Computed values

HSE06-D3(BJ)//r²SCAN+rVV10 gives the reaction Mo(CO)6 → Mo(CO)5* + CO at a full inhibitor layer of acetic acid (bound by AcOH + OH* → C2H3O2* + H2O; 5.4 per nm²) on amorphous Al2O3 surface with an OH density of 7.2 nm⁻² (lateral cell area: 1.11 nm²) (remark: not checked against measurements; a surface atom is drawn up, over an unknown barrier; an unconfirmed saddle; one patch of a glass that a learned potential made; the reference layer relaxed to a lower form; the slab has a lower form) an ETS relative to the separated reactants of 2.33 eV and an activation energy from the adsorbed state of 2.88 eV. r²SCAN+rVV10 gives the etch step (*Si)2(*SiCl)SiCl + Cl2(g) → (*Si)(*SiCl)SiCl2 + *SiCl (Cl2 breaking the Si-Si back bond) on Si(100)-(2×1):Cl with one Cl on each dimer atom (lateral cell area of 1.18 nm²) a ZPE correction to the adsorption energy before reaction of 0.01 eV and a ZPVE correction to ΔE_rxn (product relative to separated reactants) of 0.04 eV. r²SCAN+rVV10 gives wz-ZnO with a cation-site Ca concentration of 8.33% ((0001) film, +3% biaxial strain, one Zn44Ca4O48 SQS) a (Z*11 + Z*22)/2 of Zn, mean, with axis 3 along c of 2.11 e, a mean BEC of Zn along c of 2.11 e, a (Z*11 + Z*22)/2 of Ca, mean, with axis 3 along c of 2.23 e, a mean BEC of Ca along c of 2.42 e, a (Z*11 + Z*22)/2 of O, mean, with axis 3 along c of -2.12 e and a mean BEC of O along c of -2.13 e. DD-r²SCAN gives the Si-vacancy pair (SiN–VN) in β-silicon nitride (charge-state-specific ground-state geometry) (remark: not checked against measurements) a lowest eigenvalue of the elastic dipole tensor in charge state 0 (positive for lattice expansion) of -2.7 eV, a middle principal value of the elastic dipole tensor Pij at q = 0 (positive = expands the crystal) of 23.1 eV and a maximum eigenvalue of the elastic dipole tensor Pij for q = 0 (positive = expansive) of 39.0 eV. rev-vdW-DF2//r²SCAN+rVV10 gives the reaction O-H* + HfCp2Me2 → O-Hf(C5H5)Me2* + CpH (HfCp2Me2 = bis(cyclopentadienyl)dimethylhafnium) at a full inhibitor layer of (dimethylamino)trimethylsilane (bound by SiMe3(NMe2) + H* → SiC3H9* + C2H7N; 2.5 per nm²), less one molecule per cell, on amorphous HfO2 with 6.7 OH per nm² (1.19 nm² cell) (remark: not checked against measurements; one patch of a glass that a learned potential made) a reaction energy to the adsorbed products, relative to the separated reactants of -0.89 eV and a ΔE, separated reactants → separated products of -0.52 eV. rev-vdW-DF2//r²SCAN+rVV10 gives the reaction F(g) → F(surface) on initially unpassivated aluminum (110) surface with fluorine adsorbed to an areal density of 17.8 atoms/nm² (lateral cell area of 0.90 nm²) (remark: r2SCAN+rVV10 missed its lab check; a rebuilt layer, which a real surface needn't reach) a mean reaction energy between zero coverage and this coverage of -5.79 eV. HISS predicts that a Si vacancy near the interface of HfO2/SiO2 on Si0.75Ge0.25(001) strained to Si (1.7 Å into the Si0.75Ge0.25 from interface 1, the upper (001) face of Si0.75Ge0.25 against SiO2, at a site bonded to 1 Ge + 3 Si) (remark: one site in one model; shallow levels aren't counted; a nearby site is lower; a lower state of another sort isn't counted; includes a wider rearrangement of the stack) has an equilibrium trap charge state with the Fermi level at Ev of Si0.75Ge0.25 of 0.00 e and a lowest-energy charge state with the Fermi level at the Si0.75Ge0.25 CBM of -4 e. r²SCAN+rVV10 on rev-vdW-DF2 geometries gives an ordered monolayer of the silanetriol C6H8O3Si (O-H* + R-Si(OH)3 → O-Si(OH)2R* + H2O, R = phenyl) on low-cristobalite SiO2(101) with single (non-geminal) silanols at an areal density of 4.9 nm⁻² (packing density 2.45 molecules/nm², 1 per supercell) (remark: not checked against measurements; the silanes aren't cross-linked) a monolayer formation energy per molecule from the uncoated substrate and the vapor (negative values favorable) of -1.14 eV. CCSD(T)//ωB97X-D3(BJ) predicts that the reaction NbOBr2(g) + e⁻ → NbOBr⁻(g) + Br(g) (remark: not checked against measurements; some of this molecule's thresholds have a large triples correction) has a 0 K thermochemical threshold energy of 2.45 eV. PBEsol on r²SCAN+rVV10 geometries predicts that anatase TiO2 ((112) film at +3% biaxial strain, space group C2/c, the ideal anatase cell's axes a ≤ b) (remark: not checked against measurements) has a mean Ti Born charge Z* parallel to a of 6.50 e, a bb component of the Born effective charge tensor averaged over Ti sites of 6.50 e, a mean Z*cc(Ti) of 5.76 e, a mean O Born charge Z* parallel to a of -3.25 e, a bb component of the Born effective charge tensor averaged over O sites of -3.25 e and a mean Z*cc(O) of -2.88 e. r²SCAN+rVV10 predicts that HCl-adsorbed β-Ga2O3(010) (rearranged, initially clean, 5.1 molecules/nm²) (lateral cell area of 1.37 nm²) (remark: a rebuilt layer, which a real surface needn't reach) has a mean net atomic charge (Bader) before modification, surface O that gains 1 added H neighbors of -1.26 e, a mean net atomic charge (Bader) after modification, surface O with 1 added H neighbors of -1.28 e, an avg. O-Ga back bond length, surface before modification, intact bonds, surface O with 1 added H of 1.880 Å and a mean bond distance from surface O carrying 1 added H to its back-bonded Ga neighbors, intact bonds, after modification of 1.888 Å. HSE06 on r²SCAN geometries gives an In atom (neighbours O at 2.06, 2.12, 2.15 and 2.16 Å; nearest metal Zn at 2.82 Å; 2.1 Å from the defect) at an O vacancy holding one H (charge 0; as H on metal; the missing O was bonded to 1 In, 1 Ga and 1 Zn; nearest metals Zn at 1.7 Å, In at 2.1 Å, Ga at 2.5 Å, Zn at 3.2 Å and Zn at 3.5 Å) in a-InGaZnO4 (cooling rate 270 K/ps) (remark: not checked against measurements; a learned potential made the glass; this method's Ga and In couplings were 30 to 70% too small in two measured radicals; the isotropic part lacks core polarization; this form is never the stable one in HSE06) an isotropic hyperfine constant A_iso of ¹¹⁵In of 1191 MHz, a smallest-magnitude eigenvalue of the In-115 hyperfine matrix of 1120 MHz, a ¹¹⁵In hyperfine coupling tensor principal component (intermediate in magnitude) of 1132 MHz and a ¹¹⁵In A-tensor principal value (largest by absolute value) of 1321 MHz. rev-vdW-DF2 predicts that an adsorbed bismuth cluster of 4 atoms on single-layer WSe2 (unreacted with the surface) (remark: the same calculation in r2SCAN+rVV10 missed its lab check) has an energy of the heaped or upright form less the flat-lying form of -1.66 eV. r2SCAN predicts that C at the Σ7 (21-30)[0001] symmetric tilt grain boundary in hcp Ru (one solute atom per 0.61 nm²) (remark: only its sign was checked against measurements; the host has moments that may be an artifact) has an effect of solute on work of separation, per solute atom, Rice-Wang (positive = cohesion-enhancing, negative = embrittling), without solute rearrangement to other surface sites of 0.00 eV and a change in work of separation per area, solute retained at the site exposed by cleavage of 0.00 J/m^2. HSE06 on r²SCAN geometries gives a Zn atom (neighbours O at 1.94, 1.94, 2.02 and 2.27 Å; nearest metal Ga at 3.01 Å; 4.87 Å from the defect) at an O vacancy (charge +1; the missing O was bonded to 1 Ga and 2 Zn; nearest metals Zn at 1.6 Å, Ga at 1.8 Å, Zn at 2.4 Å, Zn at 2.6 Å and Ga at 2.8 Å) in amorphous phase of In-Ga-Zn-O with 1:3:6 cation stoichiometry (remark: a learned potential made the glass; this form is never the stable one in HSE06) a s contribution to the local spin moment in the PAW sphere of 0.002 electrons, an atomic p spin population (PAW sphere) of 0.002 electrons and a d contribution to the atomic spin moment inside the PAW sphere of 0.002 electrons. HSE06 predicts that a Ge atom (bonded to 2 Si at 2.42 to 2.53 Å and 1 Ge at 2.47 Å; 2.0 Å from the defect's centre; 6.3 Å into the Si0.75Ge0.25 from the interface) at a Si vacancy (charge 0; 4.5 Å into the Si0.75Ge0.25 from the interface) in a stack of SiO2 on Si0.75Ge0.25(110) strained to Si (remark: one small model of the interface) has a ground-state intrinsic atomic orbital charge q_IAO of Ge of -0.07 e. r²SCAN+rVV10 predicts that the reaction B-C + NH3 → B-NH2 + H-C of one molecule with one B-C bond in amorphous SiBCN with 8 at.% H (Si28B24N54C8H10 model) (at one 1.57 Å bond picked as typical, with the attacked B bonded to 2 N and 1 C, and the leaving C to 2 B and 2 Si at angles of 108°, 113° and 114° to the bond, at the transition state) (remark: the glass is a bond-switching model) has an imaginary normal-mode frequency with the remainder of the glass matrix immobilized of 948 cm⁻¹, a r(B_attacked–C_leaving) of 2.74 Å, a distance from the molecule-derived N to the attacked B site of 1.45 Å, a distance between the N of the molecule and the transferred H of 1.21 Å and a distance of the transferred hydrogen atom from the leaving carbon atom of 1.62 Å. rev-vdW-DF2 gives SiBr2Cl2* → SiBrCl2* + Br* on the Si-terminated tetragonal WSi2(112) surface (remark: this method missed its lab check) an activation energy (Ea) relative to the adsorbed reactant state of 0.35 eV and a TS energy vs. gas-phase reactant of -0.13 eV. ωB97M-V//ωB97X-D3(BJ) predicts that the gas-phase dissociative ionization e⁻ + InH3(OMe2) → InH2(OMe2) + H⁺ + 2 e⁻ (remark: not checked against measurements) has a 0 K thermochemical threshold energy of 16.61 eV. ωB97M-V//ωB97X-D3(BJ) predicts that gaseous Ti(C5Me5)⁻ (triplet, anion of: (pentamethylcyclopentadienyl)titanium) (remark: the singlet is spin-contaminated, so the true gap is probably about twice this; a ground state's spin is unsure) has an electronic energy difference (singlet minus triplet) of 0.37 eV. HSE06 predicts that the Se-vacancy pair (SeSi–VSi) in 4H-silicon carbide (in the lowest-energy configuration along its migration path) (remark: a rival form or path lies close; the supercell may bias an open shell's anisotropy; not checked against measurements) has a min eig(Pij), elastic dipole tensor, q = +1, EF − E_VBM = 0 (positive for expansion) of -26.1 eV, a middle eigenvalue of the elastic dipole tensor, charge state +1, EF at the valence band maximum (positive for lattice expansion) of -3.8 eV and a highest principal component of the elastic dipole tensor, P_max (charge state +1, Fermi level at the valence band maximum, positive for expansion of the host) of 4.7 eV. HSE06 (relaxed in HSE06) gives an interstitial N2 molecule in amorphous In-Ga-Zn oxide (In:Ga:Zn = 10:1:1) (at the edge of a void, where it stays intact as N2 at net charge 0, one N attached to Zn at 2.26 Å and the other with no metal neighbor, electron chemical potential at the CBM, N2 gas reservoir) (remark: a learned potential made the glass; not checked against measurements; without dispersion; one site in one model) a formation energy of the defect in the 0 charge state of 0.76 eV. ωB97M-V//ωB97X-D3(BJ) predicts that bond scission in a free CoF2(OH) molecule to form CoF2 and OH (remark: not checked against measurements) has a bond cleavage energy at 0 K of 2.00 eV. RPBE//rev-vdW-DF2 predicts that CH3CH2OH* → CH3CH2O* + H* on Rh(111) has an activation energy (Ea) relative to the adsorbed reactant state of 0.95 eV and a TS energy vs. gas-phase reactant of 1.00 eV. scalar-relativistic CCSD(T) gives an isolated system of one neutral sulfur atom and one neutral vanadium atom (spin-polarized (unrestricted), lowest state found) (remark: less sure, as one determinant describes the pair poorly; unlike r2SCAN's) a net number of unpaired spins at a separation of 1.1 Å of 3. PW6B95-D3(BJ)//ωB97X-D3(BJ) gives the gas-phase reaction SiCl(CH3)3 + Si(OOH)(OSiH3)3 → Si(CH3)3(OOSi(OSiH3)3) + HCl (second reactant: a molecular model of a hydroperoxide; surface modeled: silica) (remark: not checked against measurements) an activation enthalpy at 298 K relative to the separated reactants on the singlet surface of 98.0 kJ mol⁻¹. scalar-relativistic MP2 predicts that an isolated system of one neutral sulfur atom and one neutral technetium atom (lowest state found, E(AB) − E(A) − E(B)) (remark: not checked against measurements) has an E_int at R = 1.3 Å of 23.10 eV, an E_int at R = 1.4 Å of 12.53 eV, an E_int at R = 1.5 Å of 5.731 eV, an E_int at R = 1.6 Å of 1.507 eV, an E_int at R = 1.8 Å of -2.586 eV and an E_int at R = 2 Å of -3.931 eV. scalar-relativistic r²SCAN predicts that an isolated system of one neutral hafnium atom and one neutral gold atom (lowest electronic state found, classical scattering, repulsive part of the potential, vs. center-of-mass energy) (remark: not checked against measurements) has an elastic momentum-transfer cross section Qm at 100 eV of 5.38 Å², an elastic momentum-transfer cross section Qm at 300 eV of 3.61 Å², an elastic momentum-transfer cross section Qm at 1000 eV of 2.18 Å² and an elastic momentum-transfer cross section Qm at 3000 eV of 1.29 Å². ωB97M-V//ωB97X-D3(BJ) gives the reaction Zr(NCO)4(g) + e⁻ → Zr(NCO)3⁺(g) + NCO(g) + 2e⁻ (remark: not checked against measurements) a 0 K thermochemical threshold energy of 12.37 eV. ωB97X-D3(BJ) predicts that gaseous Si(NMe2)3 (name: tris(dimethylamido)silicon) has a silicon–nitrogen distance (centre to ligand) of 1.730 Å, a N-Si-N bond angle (min.) of 108 deg and a widest angle at silicon between two Si–N bonds of 110 deg. rev-vdW-DF2 gives Mo(C2H4)Cl3/Mo(110) an intramolecular C–C bond length of the adsorbed species of 1.51 Å, an intramolecular C–H bond length of the adsorbed species of 1.14 Å and a largest Mo-Cl bond length inside the adsorbate of 2.66 Å. ωB97M-V/C-PCM//B3LYP-D4 gives aq. HO2⁻ oxidation of SiH(SiH3)2-SiH3 (Si-Si bond, Si cluster model) (3 more waters included explicitly, 1 mol dm⁻³ etchant, oxidation proceeds stepwise) (remark: this method missed its lab check; the change with temperature is unreliable) a per-bond log10 TST rate (rate in s⁻¹) for 1 M etchant at T = 80 °C of 6.5.